## amorphous ternary oxide containing indium and gallium in a mole ratio of 1 to 5, O atom (bonded to 1 In and 3 Ga; to 1 In and 2 Ga without the defect; 3.66 Å from the defect) at an O vacancy holding one H (charge +1; as H on metal; the missing O was bonded to 4 Ga; nearest metals Ga at 1.9 Å, Ga at 2.2 Å, Ga at 2.3 Å, Ga at 2.5 Å and Ga at 3.3 Å)
HSE06 on r²SCAN geometries results
remark: such values missed their lab check; a learned potential made the glass; the sign means little, as η is near 1
¹⁷O quadrupolar coupling constant C_Q: 1.70 MHz